DFT results

When the gas-phase reaction Sr(guan)2 → Sr(guan) + guan (guan: N,N'-diisopropyl-2-dimethylamidoguanidinato) is calculated with PBE0-D3(BJ), the r_min(Sr–N), leaving ligand, reactant is 2.475 Å, the longest Sr–N distance to the leaving group in the reactant is 2.501 Å, the summed Wiberg-Mayer bond order to the departing ligand is 0.35, the Bader charge of the leaving ligand in the reactant is -0.81 e and the electronic bond dissociation energy without fragment relaxation is 446 kJ mol⁻¹.